wurtzite AlN [P63mc], Ga on Al's site next to a vacancy of N, charge -2, spin 1/2, about Cs symmetry, nucleus: N with 3 Al at 1.85 to 1.86 Å and 1 Ga at 2.06 Å, 4.3 Å from the atom with the most spin, mean of 2 alike by HSE06 → ¹⁴N isotropic hyperfine coupling constant 7.17 MHz, dipolar hyperfine coupling T of ¹⁴N (A∥ = A_iso + 2T) 0.84 MHz, ¹⁴N NQCC 0.72 MHz, EFG asymmetry (Vxx − Vyy)/Vzz 0.12, spin-up minus spin-down electron count in the atom's Voronoi cell 0.018 electrons, s-orbital spin population in the atom's PAW sphere 0.003 electrons